First-principles data

Sc2PtZn [Fm-3m] | PBE | computed band gap E_g: 0.00 eV